Simulation summary

Task: estimate the finite-field PBEsol result for those unreacted Si-H bonds that were held in place (2 per cell) around the step O-H* + MoO2Cl2 → O-MoO2Cl* + HCl on (OH + H)/Si(100)-(2×1) with one pair on every dimer and all pairs oriented alike along the row (1.2 nm² cell) (remark: not checked against measurements; each bond is taken as a local mode).
Answer: total IR intensity of their stretching modes before the reaction step (electric field normal to the surface) 28 km/mol

Task: estimate the finite-field PBEsol result for those unreacted O-H bonds that were held in place (4 per cell) around the step O-H* + O-SiH3* → (O)2SiH2* + H2 (earlier: SiH3(NiPr2) binds at O-H and loses NiPr2 as HNiPr2) on amorphous InGaZnO4 with 6.9 OH per nm² (1.2 nm² cell) (remark: not checked against measurements; one small patch, and a learned potential made the glass; the product may have lower forms; each bond is taken as a local mode).
Answer: ΣI_IR of their stretches (after the step, E ∥ surface normal) 60 km/mol

Task: estimate the finite-field PBEsol result for those unreacted O-H bonds that were held in place (2 per cell) around the step Al-O-H* + HfCl4 → Al-O-HfCl3* + HCl (earlier: AlMe3 monomer binds at O-H and loses Me as CH4, then H2O replaces the grafted group's Me with OH, releasing CH4 (twice)) on α-cristobalite SiO2(101) with 4.9 single silanols per nm² (1.6 nm² cell) (remark: not checked against measurements; each bond is taken as a local mode).
Answer: total IR intensity of their stretching modes before the reaction step (electric field normal to the surface) 295 km/mol

Task: estimate the finite-field PBEsol result for those unreacted O-H bonds that were held in place (2 per cell) around the step O-H* + HfCl4 → O-HfCl3* + HCl on (1-102)-oriented α-Al2O3 with a hydroxylated surface (4.1 terminal and 4.1 bridging OH sites/nm²) (1.2 nm² cell) (remark: not checked against measurements; each bond is taken as a local mode).
Answer: total IR intensity of their stretching modes before the reaction step (electric field normal to the surface) 194 km/mol

Q: What does finite-field PBEsol give for those unreacted Ge-H bonds that were held in place (2 per cell) around the step Si-H* + Hf(NMe2)4 → Si-Hf(NMe2)3* + HNMe2 on Si0.5Ge0.5(100)-(2×1) at 1 ML H coverage (one H on each dimer atom) (1.2 nm² cell) (remark: not checked against measurements; one random arrangement of the alloy; the product may have lower forms; each bond is taken as a local mode)?
A: The ΣI_IR of their stretches (after the step, E ∥ surface normal) is 37 km/mol.